| Crystal | Symmetry | Case | Theory | Remark | Result |
|---|---|---|---|---|---|
| gaseous FeH2(CO)4⁺ | - | quartet, rearranged, cation of: tetracarbonyldihydridoiron | r²SCAN-D4//ωB97X-D3(BJ) | a ground state's spin is unsure | ΔE_elec (doublet − quartet) -0.39 eV |
| layer of (100)-oriented o-Hf0.5Zr0.5O2 with an amorphous SiO2 underlayer | - | interstitial H (charge +1; 1.4 Å into the amorphous SiO2 from the interface; nearest its centre are H at 0.0 Å, O at 1.0 Å and O at 2.1 Å) in a stack | PBEsol on HSE06 geometries | atoms' shifts narrowly missed their lab check; one small model of the interface; the alloy is an ordered stand-in | initial-state O 1s BE shift due to the defect for the atom with the higher of 2 distinct values 3.2 Å from its center 0.42 eV; defect-induced initial-state Si 2p core-level shift for one atom 3.2 Å from the defect center 0.30 eV; initial-state O 1s core-level shift (CLS) in binding energy due to the defect for a single atom at 3.3 Å from its centre (lower in value of 2 inequivalent sites there) 0.22 eV; initial-state O 1s BE shift due to the defect for the atom with the higher of 2 distinct values 3.3 Å from its center 0.53 eV |
| gas-phase fragmentation pathway [LuS]⁻ → [S]⁻ + Lu | - | - | ωB97M-V//ωB97X-D3(BJ) | not checked against measurements; includes a large, rough spin-orbit shift; an atom's spin-orbit lowering may be too small | energy of dissociation at 0 K 4.86 eV |
| interstitial F at the asymmetric 52.2° grain boundary (3 -4 0)/(2 -11 10) (Σ75) in fcc Cu | - | site ranked 9 of 62 from the most stable by a learned potential, 1.04 solute atoms per nm² | PBEsol | not checked against measurements | solute segregation energy with respect to the most stable solute site in bulk Cu (negative for attraction) -0.96 eV |
| one Al dopant at a first-layer Ru lattice site of the Ru(10-11) slab | - | - | RPBE on rescaled rev-vdW-DF2 geometries | the same calculation in rev-vdW-DF2 missed its lab check on pure metals | energy to replace one ruthenium atom with aluminum using the elemental solids as reservoirs -1.61 eV; segregation energy relative to the equivalent site 4.4 Å below the surface (negative if this site is favored) -0.91 eV |
| the gas-phase dissociative ionization e⁻ + SiHBr2 → SiHBr + Br⁺ + 2 e⁻ | - | - | ωB97M-V//ωB97X-D3(BJ) | not checked against measurements | thermochemical threshold at 0 K 14.18 eV |
| reactant complex (RC) for the ligand-exchange reaction MoOF4 + SiH(CH3)3 → MoH(O)F3 + SiF(CH3)3 in the gas phase | - | singlet state | PBE0-D3(BJ)//ωB97X-D3(BJ) | not checked against measurements | enthalpy change from the free reactants at 298 K -31.4 kJ mol⁻¹ |
| a-InZnO (In:Zn = 1:1) | - | O atom (bonded to 3 In and 2 Zn; 3.25 Å from the defect) at an O vacancy (charge 0; the missing O was bonded to 4 In; nearest metals In at 1.7 Å, In at 2.2 Å, In at 2.3 Å, In at 2.6 Å and Zn at 3.1 Å) | r²SCAN | such values missed their lab check; a learned potential made the glass; includes a lasting rearrangement of the glass; the sign means little, as η is near 1 | ¹⁷O quadrupolar coupling constant C_Q 1.06 MHz; asymmetry parameter of the nuclear quadrupole interaction 0.96 |
| amorphous InGaZnO_x (In/Ga/Zn molar ratio 1/1/2) | - | In atom (with a share of the trapped electrons; neighbours O at 2.19, 2.22, 2.23 and 2.42 Å; nearest metal Zn at 2.85 Å; 3.47 Å from the defect) at an O vacancy holding one H (charge -1; as H on metal; the missing O was bonded to 1 In, 1 Ga and 2 Zn; nearest metals Zn at 2.0 Å, Ga at 2.0 Å, In at 2.1 Å, Zn at 2.3 Å and Zn at 3.4 Å) | r²SCAN | a learned potential made the glass; it may ionize in a larger cell; metals trap two of the electrons, and in HSE06 such forms are almost never as stable as charge +1 | number of s electrons gained within the atom's sphere on introducing the defect 0.11 |
| restructured a-SiO2 with OH groups after adsorption of 0.7 HCl molecules per nm² | - | cell area 1.45 nm² | r²SCAN+rVV10 | one patch of a glass that a learned potential made | mean net atomic charge (Bader) of added Cl with 1 H neighbors -0.42 e; r(Cl-H), average bond length for added Cl atoms bonded to 1 H 1.317 Å |
| amorphous InGaZnO_x (In/Ga/Zn molar ratio 4/2/3) | - | O atom (neighbours Ga at 1.86 Å (which has 4 O), Ga at 1.88 Å (5 O), Zn at 2.04 Å (5 O), Ga at 2.31 Å (5 O)), melt-quench model no. 6, without defects | HSE06 ΔSCF on r²SCAN geometries | not checked against measurements; a learned potential made the glass | O 1s core-level shift (CLS) from the mean O binding energy in the pristine film 0.41 eV |
| Mg-doped polar orthorhombic ZrO2 (Pca2₁) with Mg on 9.38% of cation sites and charge-compensating vacancies on 4.69% of O sites | - | no applied stress, one quasirandom Zr29Mg3O61 supercell, single-domain homogeneous reversal by way of the T phase (P4_2/nmc) | r²SCAN+rVV10 | this method missed its lab check; a more distorted form of the stress-free polar phase is lower; probably an upper bound; real films switch at far lower fields | homogeneous-switching coercive field from the path's steepest slope, forward 7.6 MV/cm; intrinsic E_c from the steepest slope of the path (backward) 5.6 MV/cm |
| gas-phase reaction Si(CH3)3(N(CH3)2) + Si(OH)3(Si(OH)3) → Si(CH3)3(Si(OH)3) + Si(OH)3(N(CH3)2) | - | second reactant: a molecular model of an oxygen vacancy, which is an Si-Si bond; surface modeled: silica | r²SCAN-D4//ωB97X-D3(BJ) | not checked against measurements | enthalpy of reaction at 298 K -18.2 kJ mol⁻¹ |
| B1-phase GaN with Zn occupying 25% and Si occupying 25% of cation sites | - | 0 GPa, Ga24Zn12Si12N48 quasirandom supercell, single configuration | r²SCAN+rVV10 | - | V per cation 18.24 Å3 |
| elementary step Ti(C2H5)(CH3)Cl2* + H* ⟶ Ti(CH3)Cl2* + C2H6* on Al-terminated γ-phase TiAl(110) | - | - | harmonic transition-state theory on optB88-vdW//rev-vdW-DF2 | the same calculation in rev-vdW-DF2 missed its lab check on barriers; a much lower path may exist | log10 of the site-normalized forward rate constant in s⁻¹ at unit coverages, 200 °C -1.0; log10 of the site-normalized forward rate constant in s⁻¹ at unit coverages, 300 °C 1.6; log10 of the site-normalized forward rate constant in s⁻¹ at unit coverages, 400 °C 3.4; 300 °C reverse rate constant per site at unit coverages, log10(k/s⁻¹) 0.9 |
| AlN (wurtzite), Gd content 33.3% of cation sites | - | (0001) film, ε_xx = ε_yy = -1%, single SQS cell (Al32Gd16N48) | r²SCAN | not checked against measurements | longitudinal acoustic velocity along c (open circuit) 6.98 km s⁻¹ |
| I⁺ + Ba + 2e⁻ channel in the electron ionization of gas-phase BaI | - | - | r²SCAN-D4//ωB97X-D3(BJ) | not checked against measurements; the neutral has a lower form | thermochemical threshold at 0 K 14.01 eV |
| Si-centred dangling bond with O₂Si back-bonds near the interface of SiO2 grown on Si(110) | - | 1.4 Å into the amorphous SiO2 from interface 1, total charge 0, reaction: Si-H + H2O → Si-OH + H2 | r²SCAN + transition-state theory with a kT/h prefactor | one path at one site in one model; the products have a lower arrangement; not checked against measurements | log10 of the ZPE-corrected reverse rate constant in s⁻¹ at 125 °C -9.1; log10 of the ZPE-corrected reverse rate constant in s⁻¹ at 400 °C 0.1 |
| S-site C in free-standing 2H-WS2 single layer | - | - | dielectric-dependent range-separated hybrid r²SCAN | - | q at E_F = E_VBM + E_g/2 0.00 e; stable charge state, max. 0.00 e; most negative stable charge state -1 e |
| short-circuited Fe/BaTiO3/Fe heterostructure (tetragonal P4mm film, all layers (001)-oriented) | - | 17 cation planes thick, ending in TiO2, bcc Fe strained to fit the film, abrupt single-domain model, planes counted from the interface that the polarization points away from | r²SCAN+rVV10 | not checked against measurements | local cation–anion polar displacement normal to the interface at cation plane 1 0.15 Å; local cation–anion polar displacement normal to the interface at cation plane 2 0.10 Å; local cation–anion polar displacement normal to the interface at cation plane 3 0.13 Å; local cation–anion polar displacement normal to the interface at cation plane 4 0.11 Å; local cation–anion polar displacement normal to the interface at cation plane 5 0.13 Å; local cation–anion polar displacement normal to the interface at cation plane 6 0.11 Å |
| first transition state in the aqueous oxidation of the Ge-Si bond of GeH(SiH3)F-SiH3 (a cluster model of SiGe) by peracetic acid | - | 3 further explicit waters, etchant at 1 mol/L, multistep oxidation; at this point: Si-O forms and 3 H transfers | B3LYP-D4/C-PCM | - | distance between the central Ge and the leaving Si 2.412 Å; imaginary frequency magnitude 542 1/cm |
| Ta2N (tantalum heminitride) | P-31m, no. 162 | chlorine trapped by the nitrogen vacancy, lowest in energy of the symmetry-distinct N sites | r²SCAN | not checked against measurements; the lowest interstitial has a host atom off its site, which may take a high barrier to reach | log10 of the vacancy-to-host-atom ratio at which half of the chlorine is trapped at 100 °C -33.8; log10 of the vacancy-to-host-atom ratio at which half of the chlorine is trapped at 400 °C -18.9; log10 of the vacancy-to-host-atom ratio at which half of the chlorine is trapped at 800 °C -11.9 |
| bond scission of adsorbed MoO2Cl that gives MoOCl* and O* on molybdenum (111) | - | - | harmonic transition-state theory on RPBE//rev-vdW-DF2 | - | log10(k_f/s⁻¹) at 200 °C 6.8; log10(k_f/s⁻¹) at 300 °C 8.0; log10(k_f/s⁻¹) at 400 °C 8.8; 300 °C reverse rate constant per site at unit coverages, log10(k/s⁻¹) 11.1 |
| Ta | Im-3m | r2SCAN structure | r²SCAN + Boltzmann transport with a constant mean free path | this method missed its lab check | low-field Hall coefficient R_0 at T = 295 K 0.939 ×10⁻¹⁰ m³/C |
| amorphous InGaZnO4 of low density (4.75 g/cm³) | - | In atom (neighbours O at 2.10, 2.12, 2.16, 2.18 and 2.26 Å; nearest metal Zn at 2.88 Å; 2.52 Å from the defect) at an O vacancy (charge +1; the missing O was bonded to 3 In; nearest metals In at 2.1 Å, In at 2.3 Å, In at 2.5 Å, Ga at 3.2 Å and Zn at 3.6 Å) | HSE06 on r²SCAN geometries | a learned potential made the glass; it may ionize in a larger cell; this form is never the stable one in HSE06 | N_s↑ − N_s↓ in the atom's PAW sphere 0.029 electrons; spin-up minus spin-down p occupancy of the atom's PAW sphere 0.006 electrons; d spin density integrated over the atom's PAW sphere 0.003 electrons |
| diffusion of the Al self-interstitial along the metastable form of the coincidence interface of Al3Sc(111) with N-terminated wurtzite AlN(000-1) | - | 4:13 coincidence cell, rotation angle 13.9°, AlN strained by 3.2% and 3.2% | PBEsol | the same calculation in r2SCAN missed its lab check; an idealized interface; the clean interface may be only metastable | segregation energy relative to the same defect in bulk Al3Sc (negative = favourable) -3.19 eV |
| amorphous HfO2 with 6.7 OH per nm² | - | inhibitor layer of trimethoxy(phenyl)silane (bound by SiPh(OMe)3 + H* → SiC8H11O2* + CH4O), 1.19 nm² cell | r²SCAN+rVV10 | this method missed its lab check on layers' densities and losses; one patch of a glass that a learned potential made; sensitive to the site | saturation packing density, limited by available sites or by a loss of over 1.1 eV in energy gain relative to the first molecule 2.5 molecules per nm² |
| a-Al2O3 slab with 7.2 surface OH per nm² | - | reaction O-H* + MoO2Cl2 → O-MoO2Cl* + HCl at a full inhibitor layer of acetylacetone (enol) (bound by Hacac + OH* → C5H7O2* + H2O; 3.6 per nm²), less one molecule per cell,, 1.11 nm² slab cell, gas phase at 10 Pa | transition-state theory on HSE06-D3(BJ)//r²SCAN+rVV10 | not checked against measurements; from a constrained structure, not a true saddle; one patch of a glass that a learned potential made; the slab has a lower form; the top may be a constrained point on the way into the layer; with estimated vibrations | Arrhenius activation energy of the reaction from the adsorbed state at 400 °C 0.30 eV; log k (base 10, k in s⁻¹) for the surface reaction from the adsorbed state at 400 °C 10.1; log10 of the back-reaction rate constant in s⁻¹ at 400 °C 6.4; decadic logarithm of the reaction probability per incident molecule at 400 °C -3.9 |
| β-Si3N4(0001) surface with 6.0 NH2/nm² and 6.0 NH/nm² | - | reaction N-H* + N-SiH2I* → (N)2SiH2* + HI (later ligand exchange; following N-H* + SiH2I2 → N-SiH2I* + HI; the grafted Si is bonded to one NH of the surface), surface supercell of 1.50 nm² | rev-vdW-DF2//r²SCAN+rVV10 | r2SCAN+rVV10 missed its lab check on barriers | barrier height 0.80 eV; reverse barrier from the adsorbed products 0.68 eV; overall kinetic barrier for reaction and desorption (largest cumulative climb between any state and a later one) 1.03 eV |
| 4H-carborundum | P6_3mc, no. 186 | B(C) center, 2a site, CN = 4 (Si), d_avg = 1.89 Å | HSE06 | a charge may not be stable; not checked against measurements | zero-phonon line energy E_ZPL for capture of an electron by the defect with charge 0 2.54 eV; relaxation energy for electron capture in charge state 0 0.41 eV; mean energy of the phonons coupled to electron capture by a center of charge 0 87 meV; lower bound on the electron–phonon coupling strength (Huang–Rhys S) for electron capture at defect charge 0 4.7; classical barrier for electron capture by multiphonon emission at a center of charge 0 2.76 eV; emission peak energy for radiative electron capture in charge state 0 2.13 eV |
| otherwise adsorbate-free β2(2×4) GaAs(001) | - | reaction H* → H(g) (desorption of a radical) at a surface As atom, a neighbouring As bears nothing, the dimer is a top one, 2.55 nm² cell | r²SCAN+rVV10 | - | length of the As-H bond before it breaks 1.51 Å |
| isolated neutral Ne–Cd atom pair | - | lowest electronic state found, relative to the separated-atom limit | scalar-relativistic ωB97M-V | not checked against measurements | V(r = 0.5 Å) 955.1 eV; V(r = 0.6 Å) 537.8 eV; V(r = 0.7 Å) 321.1 eV; V(r = 0.8 Å) 200.9 eV; V(r = 0.9 Å) 130.3 eV; V(r = 1 Å) 86.26 eV |